DFT results

Formula	Symmetry	Functional	Result
BaGaBO4	Pnma	GW (G₀W₀@r2SCAN)	calculated lowest direct band-gap energy E_dir 5.753 eV
RbAuF6	R-3m	optB88-vdW	V/N 16 Å³/atom